At the r²SCAN level, Zn8Ag3Sc (P3m1, No. 156) shows a shear elastic modulus of 35.2 GPa, an elastic modulus of 94.3 GPa, a Poisson ratio of 0.34, a density of 8.00 g cm⁻³, a bulk modulus (K) of 96.6 GPa and a universal anisotropy index (5G_V/G_R + K_V/K_R − 6) of 0.89.

At the r²SCAN level, Ru2GaGe (P4/mmm) shows a shear elastic modulus of 79.6 GPa, an elastic modulus of 214 GPa, a Poisson ratio of 0.34, a density of 10.6 g cm⁻³, a bulk modulus (K) of 227 GPa and a universal anisotropy index (5G_V/G_R + K_V/K_R − 6) of 0.73.